DFT-r2SCAN predicts that C at an interstitial site in cubic purple plague (space group Fm3̄m, #225) (lowest-energy site, C coordinated by 4 Al and 1 Au) (remark: rough, from a coarse k-mesh) has a defect relaxation volume of 8.6 Å3. DD-r2SCAN predicts that substitutional F on the O site complexed with substitutional Si on the Zr site in monoclinic zirconium dioxide (space group P2₁/c, #14) (charge-state-specific ground-state geometry) (remark: not checked against measurements) has an Ω_rel for q = -1 with EF at the valence-band maximum of 10.2 Å3, a defect relaxation volume in charge state -1 at EF = E_CBM of 9.9 Å3, a dE_f/dε_∥ ((001) biaxial strain, tension positive, charge state -1, EF = E_VBM) of -94 meV/% and a slope of defect formation energy vs. tensile strain, uniaxial stress along [100], charge -1, Fermi level at the valence band edge of -119 meV/%.